Simulation summary

orthorhombic Ag₆Pb₆Au₂BiSb (Amm2) was studied in r²SCAN (remark: doubtful: the cell and its end members may not have kept one structure), where its formation energy referenced to the Pmm2 phases of Ag₃Pb₃AuSb and Ag₃Pb₃AuBi equals 0.259 meV per atom.